DFT results

A fluorine–vacancy defect pair (F_{C}–V_{Si}) in 4H-silicon carbide (4H polytype, charge +2, spin 3/2, on the hexagonal site of Si and the quasi-cubic site of C, about Cs symmetry, nucleus: Si with 4 C at 1.85 to 1.90 Å, 1.85 Å from the atom with the most spin, mean of 2 alike, the lower in isotropic coupling's size of 2 such) was studied in DFT-HSE06 (remark: a state with opposed spins is lower; not HSE06's ground state), where its net spin within the atom's Voronoi cell equals 0.010 electrons, its net s-electron spin within the atom's projector augmented-wave sphere equals -0.004 electrons, its integrated p spin density inside the atomic PAW sphere equals -0.009 electrons and its d-orbital spin population in the atom's PAW sphere equals 0.012 electrons.
An aluminum–nitrogen defect pair (Al_{Si}–N_{O}) in α-quartz silica [P3221] (charge +1, spin 1/2, about C1 symmetry, nucleus: N with 1 O at 1.34 Å, 1 Si at 1.82 Å and 1 Al at 1.92 Å, part of the defect and with the most spin) was studied in r²SCAN on HSE06 geometries, where its net spin within the atom's Voronoi cell equals 0.659 electrons.
Within DD-PBE0 on HSE06 geometries, cadmium at a substitutional site in silicon (charge 0, spin 1, about C3v symmetry, nucleus: Si with 3 Si at 2.31 to 2.34 Å and 1 Cd at 2.57 Å, with the most spin, mean of 3 alike) (remark: the ground state is unsure) is found to have a net spin within the atom's Voronoi cell of 0.247 electrons.
Au on Hf's site in monoclinic HfO2 [P21/c] (charge 0, spin 1/2, about C1 symmetry, nucleus: Au with 4 O at 1.94 to 2.01 Å, part of the defect, 3.01 Å from the atom with the most spin) was studied in PBEsol on HSE06 geometries (remark: this charge is never the stable one), where its net spin within the atom's Voronoi cell equals 0.021 electrons.
Interstitial carbon in zinc-blende SiGe [F-43m] (an ordered alloy, charge -1, spin 1/2, about Cs symmetry, nucleus: Si with 1 C at 1.78 Å and 3 Ge at 2.37 to 2.49 Å, 3.07 Å from the atom with the most spin) was studied in PBEsol on HSE06 geometries, where its net spin within the atom's Voronoi cell equals 0.017 electrons.
A boron–vacancy defect pair (B_{Si}–V_{N}) in β-silicon nitride [P63/m] (charge +1, spin 1/2, on the N site with 3 Si at a mean 1.73 Å, about Cs symmetry, nucleus: Si with 4 N at 1.72 to 1.75 Å, 2.98 Å from the atom with the most spin, mean of 2 alike) was studied in PBEsol on HSE06 geometries (remark: this charge is never the stable one), where its net spin within the atom's Voronoi cell equals 0.004 electrons.